* ZnInNb4C2 [P-6m2]: BEEF-vdW atomic volume 15 Å³ per atom
* TaSn2Se4Te2 [C2/m]: PET-OMAD-S (machine-learned potential) atomic volume 26 Å³ per atom